DFT results

tetragonal (P42/nmc) ZrO2 with Yb on 6.25% of the cation sites and compensating vacancies on 1.56% of the O sites, stress-free, one quasi-random Zr30Yb2O63 cell by HSE06 on r2SCAN+rVV10 geometries (remark: the same calculation in r2SCAN+rVV10 missed its lab check) → energy relative to the polar Pca21 phase 6.3 meV per formula unit
P42/nmc-phase Hf0.5Zr0.5O2 with 3.12% La and 3.12% Ga cation substitution, compensated by vacancies on 1.56% of the O sites, cell and ions relaxed to zero stress, single Hf15Zr15LaGaO63 SQS cell by HSE06 on r2SCAN+rVV10 geometries (remark: the same calculation in r2SCAN+rVV10 missed its lab check) → energy relative to the polar Pca21 phase 6.3 meV per formula unit
antipolar o-HfO2 (Pbca) with 6.25% of cation sites occupied by Gd and 6.25% by Nb, cell and ions relaxed to zero stress, single Hf28Gd2Nb2O64 SQS cell by GGA-PBEsol (remark: not checked against measurements) → energy relative to the polar Pca21 phase -15.0 meV per formula unit
orthorhombic antipolar HfO2 (space group No. 61, Pbca) containing lead on 9.38% of its cation sites and charge-balancing oxygen vacancies on 4.69% of its O sites, cell and ions relaxed to zero stress, single Hf29Pb3O61 SQS cell by r²SCAN (remark: not checked against measurements) → energy relative to the polar Pca21 phase -4.7 meV per formula unit
antipolar orthorhombic (Pbca) HfO2 with N on 3.12% of the anion sites and compensating vacancies on 1.56% of the O sites, stress-free, Hf32O61N2 cell by LDA (remark: not checked against measurements) → energy relative to the polar Pca21 phase -14.9 meV per formula unit
vacancy-compensated Er-doped ZrO2 (monoclinic, P21/c) with 18.8% Er on cation sites and 4.69% vacancies on O sites, cell and ions relaxed to zero stress, single Zr26Er6O61 SQS cell by r²SCAN (remark: not checked against measurements; the polar phase is strongly distorted; a more distorted form of the stress-free polar phase is lower) → energy relative to the polar Pca21 phase -25.6 meV per formula unit
antipolar orthorhombic (Pbca) Hf0.5Zr0.5O2 with Sc on 12.5% of the cation sites and compensating vacancies on 3.12% of the O sites, stress-free, one quasi-random Hf14Zr14Sc4O62 cell by r²SCAN (remark: not checked against measurements) → energy relative to the polar Pca21 phase -3.6 meV per formula unit
P21/c monoclinic ZrO2 with cation-site Ga (3.12%) and anion-site F (1.56%), cell and ions relaxed to zero stress, single Zr31GaO63F SQS cell by r²SCAN (remark: not checked against measurements) → energy relative to the polar Pca21 phase -48.8 meV per formula unit
HfO2 in the tetragonal P42/nmc structure with Al replacing 6.25% of the cations, charge-balanced by vacancies on 1.56% of the O sites, cell and ions relaxed to zero stress, single Hf30Al2O63 SQS cell by r2SCAN+rVV10 (remark: this method missed its lab check; the tetragonal cell is distorted, and is tetragonal only on average) → energy relative to the polar Pca21 phase 19.6 meV per formula unit
ZrO2 in the tetragonal P42/nmc structure with La replacing 12.5% of the cations, charge-balanced by vacancies on 3.12% of the O sites, cell and ions relaxed to zero stress, single Zr28La4O62 SQS cell by HSE06 on r2SCAN+rVV10 geometries (remark: the same calculation in r2SCAN+rVV10 missed its lab check; the polar phase is strongly distorted) → energy relative to the polar Pca21 phase -24.3 meV per formula unit
cation–anion co-doped tetragonal ZrO2 (P42/nmc) with La on 12.5% of cation sites and F on 6.25% of anion sites, cell and ions relaxed to zero stress, single Zr28La4O60F4 SQS cell by r2SCAN+rVV10 (remark: this method missed its lab check; the tetragonal cell is distorted, and is tetragonal only on average) → energy relative to the polar Pca21 phase 7.6 meV per formula unit
antipolar o-ZrO2 (Pbca) with 3.12% of cation sites occupied by Gd and 3.12% by Ta, cell and ions relaxed to zero stress, single Zr30GdTaO64 SQS cell by LDA (remark: not checked against measurements) → energy relative to the polar Pca21 phase -14.1 meV per formula unit